{"formula": "ordered Sn0.1Si0.3Ge0.6", "sg": "Cm, no. 8", "xc": "DFT-HSE06", "shortest Si–X distance (X in the first shell) [Å]": 2.398, "maximum distance from Si to its first-shell neighbors [Å]": 2.583}
{"formula": "RbSiH2", "sg": "C2, no. 5", "xc": "DFT-r2SCAN", "shortest Si–X distance (X in the first shell) [Å]": 1.536, "maximum distance from Si to its first-shell neighbors [Å]": 1.543}
{"formula": "Si3C", "sg": "C2/m", "xc": "DFT-PBEsol", "shortest Si–X distance (X in the first shell) [Å]": 1.978, "maximum distance from Si to its first-shell neighbors [Å]": 2.549}
{"formula": "ordered Ge0.625Si0.375", "sg": "Cm, no. 8", "xc": "DFT-HSE06", "shortest Si–X distance (X in the first shell) [Å]": 2.395, "maximum distance from Si to its first-shell neighbors [Å]": 2.415}